When the Te_{Sn} defect in rocksalt tin monoselenide (1 in every 16 substituted) is calculated with r²SCAN (remark: doubtful), the substitution energy E_sub is 1.55 eV.

When the (100) face of Pb3Sn2Se2Te3 (space group C2/m) (6.4 Å thick film) is calculated with HSE12, the valence band maximum below the vacuum level is 4.74 eV.